With r2SCAN+rVV10, we obtain for Ti2V2C3 [R-3m] a density of 5.32 g/cm3, an energy relative to competing phases of 12 meV/atom, an atomization energy per atom of 6.94 eV/atom and a Fermi-level density of states of 0.26 per eV per atom.
When BaAg2GeS4 (I-42m) is measured, the density is 4.93 g/cm³ (tetragonal, calculated from X-ray cell). With r2SCAN+rVV10, we obtain for BaAg2GeS4 [I-42m] a density of 4.95 g/cm3, an energy relative to competing phases of -31 meV/atom and an atomization energy per atom of 4.05 eV/atom.
Calculations on Li3MgAl8 [P3m1] with r2SCAN meta-GGA yield a density of 1.98 g/cm3, an energy relative to competing phases of 54 meV/atom, an atomization energy per atom of 2.98 eV/atom and a Fermi-level density of states of 0.35 per eV per atom.
Calculations on Rb2Te3O7 [P-1] with r2SCAN meta-GGA yield a density of 4.74 g/cm3, an energy relative to competing phases of 36 meV/atom and an atomization energy per atom of 3.69 eV/atom.
With r2SCAN meta-GGA, we obtain for Al2CS [P-4m2] a density of 2.68 g/cm3 and an atomization energy per atom of 5.11 eV/atom.
With r2SCAN+rVV10, we obtain for BiSb3Te6 [R3m] a density of 6.66 g/cm3, an energy relative to competing phases of -3 meV/atom and an atomization energy per atom of 2.76 eV/atom.
With r2SCAN+rVV10, we obtain for brannerite-type MgV2O6 [C2/m] a density of 3.76 g/cm3, an energy relative to competing phases of -8 meV/atom and an atomization energy per atom of 5.90 eV/atom.
With DFT (PBEsol), we obtain for AuZn15Sn16Sb32 [P-4] a density of 5.83 g/cm3, an energy relative to competing phases of 16 meV/atom and a Fermi-level density of states of 0.13 per eV per atom.